Computed values

At the DFT (r2SCAN) level, tetragonal Al1 Au2 Mg1 Sc2 Zn2 (space group P-4m2) shows a field gradient Vzz (Au) of 2.17 ×10²¹ V/m² and a field gradient's asymmetry (Au) of 0.38.